Calculated properties

the reaction WO2Cl* → WOCl* + O* on Si-terminated tetragonal WSi2(112) by optB88-vdW//rev-vdW-DF2 (remark: the same calculation in rev-vdW-DF2 missed its lab check; the saddle has no imaginary mode on a rigid slab) => activation energy from the adsorbed reactant 1.10 eV
H elimination from cyclo[CH2CH2CH2CH2CH]* to give cyclo[CH2CH2CH2CHCH]* + H* on the Si-terminated (112) face of tetragonal MoSi2 by optB88-vdW//rev-vdW-DF2 (remark: the same calculation in rev-vdW-DF2 missed its lab check; the barrier may be too low, as DFT didn't follow the whole path) => activation energy from the adsorbed reactant 1.69 eV
reaction Mo((CH3)3CNH)((CH3)3CN)(NH)* → Mo((CH3)3CN)2(NH)* + H* on Mo/N-terminated β-Mo2N(001) by optB88-vdW//rev-vdW-DF2 (remark: the same calculation in rev-vdW-DF2 missed its lab check) => activation energy from the adsorbed reactant 1.07 eV
reaction MoO2(acac)2* → MoO2(acac)* + acac* on Mo(110) precovered with 9.1 H per nm², 1.75 nm² cell, acac: acetylacetonate by RPBE//rev-vdW-DF2 (remark: the barrier may be too high, as the path starts above the reactants' lowest state; the path may rise further; only an estimate, as no saddle converged) => activation energy from the adsorbed reactant 1.48 eV, energy of the activated complex relative to the reactant in the gas phase -0.74 eV
the reaction SiN* → N* + Si* on Si-terminated C54-TiSi2(111) by rev-vdW-DF2 (remark: this method missed its lab check) => activation energy from the adsorbed reactant 0.59 eV
reaction Ru(dmbd)(CO)3* → Ru(CH3C(CH)C(CH2)CH3)(CO)3* + H* on Ru(0001) precovered with 5.0 O per nm², 1.59 nm² cell, dmbd: 2,3-dimethylbutadiene by RPBE//rev-vdW-DF2 => activation energy from the adsorbed reactant 1.23 eV, energy of the activated complex relative to the reactant in the gas phase 1.00 eV
loss of one H atom from adsorbed CHCHCHCHCH to the Co(0001) surface, leaving CHCHCHCHC* and H* by RPBE//rev-vdW-DF2 => activation energy from the adsorbed reactant 0.37 eV
the reaction Al(CH2CHCH2)(CH3)2* → Al(CH2CHCH2)(CH3)* + CH3* on Al/Co-terminated CoAl(110) by RPBE//rev-vdW-DF2 (remark: a bond is so stretched that an adsorbate may be little more than its pieces; the path may not begin at the reactant's pose) => activation energy from the adsorbed reactant 0.53 eV
*CO2 → *CO + *O on Ir(111) predosed with carbon to 3.9 atoms nm⁻², surface cell area 1.03 nm² by optB88-vdW//rev-vdW-DF2 (remark: the same calculation in rev-vdW-DF2 missed its lab check on clean surfaces' barriers; the search may have missed a lower arrangement of the layer) => activation energy from the adsorbed reactant 1.04 eV, reverse barrier height, E_b,rev, from products at infinite separation on the surface 1.16 eV, energy of the activated complex relative to the reactant in the gas phase 0.78 eV, transition-state destabilisation relative to the clean surface, both energies referenced to the gas (positive = less stable) 0.45 eV
OH* dissociation to H* and O* on the Si-terminated Mo5Si3(110) surface by RPBE//rev-vdW-DF2 => activation energy from the adsorbed reactant 1.09 eV
the reaction Co(tmeda)Cl2* → Co(CH3N(CH3)CH2CHN(CH3)CH3)Cl2* + H* on Si-terminated CoSi2(111), tmeda: tetramethylethylenediamine by optB88-vdW//rev-vdW-DF2 (remark: the same calculation in rev-vdW-DF2 missed its lab check; the path may rise further; the barrier may be too low, as DFT didn't follow the whole path; only an estimate, as no saddle converged) => activation energy from the adsorbed reactant 1.53 eV, energy of the activated complex relative to the reactant in the gas phase -0.47 eV
reaction Pt(PF3)2* → Pt(PF3)* + PF3* on Si-terminated PtSi(011) (axes b < a < c) by RPBE//rev-vdW-DF2 => activation energy from the adsorbed reactant 0.93 eV
the reaction SiCl2N(C(CH3)(NCH3))(CH3)* → Me-amd* + SiCl2* on Sc/Si-terminated ScSi(010) (axes c < a < b), Me-amd: N,N'-dimethylacetamidinate by RPBE//rev-vdW-DF2 (remark: the program warned about an electronic state; further bonds break past the saddle) => activation energy from the adsorbed reactant 0.19 eV
decomposition of chemisorbed or physisorbed Al(CH3)ClF to surface-bound Al(CH3)F and Cl on Al/Ir-terminated IrAl(110) by rev-vdW-DF2 (remark: this method missed its lab check) => activation energy from the adsorbed reactant 0.33 eV, energy of the activated complex relative to the reactant in the gas phase -1.74 eV
TiF2* → TiF* + F* on the Al-terminated Al3Ti(110) surface by rev-vdW-DF2 (remark: this method missed its lab check) => activation energy from the adsorbed reactant 1.07 eV
the reaction CH3CCHCCH2* → CH2CCHCCH2* + H* on Ni/Si-terminated NiSi(111) by r2SCAN+rVV10//rev-vdW-DF2 (remark: the same calculation in rev-vdW-DF2 missed its lab check) => activation energy from the adsorbed reactant 1.08 eV